ScNi5 [P6/mmm], -2.4% uniaxial strain along [0001]; r2SCAN meta-GGA; net magnetic moment μ 0.31 μB per atom
InGaCuO₄ [R3m]; PW91; density of states within about 0.2 eV of the Fermi energy 0.308 states/eV per atom; degree of spin polarisation around EF -87.35 %; largest atomic spin magnetic moment 0.605 μ_B